Al2Zn2Mg (I4/mmm), nickel replacing zinc, 1 out of 10
functional: r2SCAN
energy of substitution: -0.64 eV

Ag3Pt2Sc3 (P31m)
functional: r2SCAN
a-axis lattice constant: 7.282 Å
c lattice constant: 3.284 Å